C16H13BrOS [Cc]
functional: r2SCAN+rVV10 shifted to the HSE06 gap
refractive index at 589 nm (along b): 1.64
refractive index at 589 nm (at 14° from c): 1.96
refractive index at 589 nm (at 14° from a): 2.77